{"compound": "Sn at the Σ17 (530)[001] symmetric tilt boundary in bcc Mo", "system": "1 solute atom per 0.87 nm²", "method": "DFT (r2SCAN)", "remark": "only its sign was checked against measurements", "Rice-Wang ΔW_sep per solute, no solute migration to a better surface site after cleavage (< 0 embrittling) [eV]": -1.46, "Δ(2γ_int), solute left at its as-cleaved site [J/m^2]": -0.27}
{"compound": "Hf segregated at the Σ5 (310)[001] symmetric tilt grain boundary in fcc Cu", "system": "1 solute atom per 0.81 nm²", "method": "DFT (r2SCAN)", "remark": "only its sign was checked against measurements", "Rice-Wang ΔW_sep per solute, no solute migration to a better surface site after cleavage (< 0 embrittling) [eV]": 1.53, "Δ(2γ_int), solute left at its as-cleaved site [J/m^2]": 0.30}
{"compound": "Ag solute at the (10-11)[1-210] symmetrical tilt grain boundary in hcp Ru", "system": "1 solute atom per 0.66 nm²", "method": "RPBE", "remark": "only its sign in r2SCAN was checked against measurements", "Rice-Wang ΔW_sep per solute, no solute migration to a better surface site after cleavage (< 0 embrittling) [eV]": -1.39}